Computed values

We ran PBE on Na$_2$BiSbS$_3$Se [Pmm2, No. 25] (2/2 superlattice) and found that its mean distance from Sb to its 6 nearest neighbours is 2.827 Å.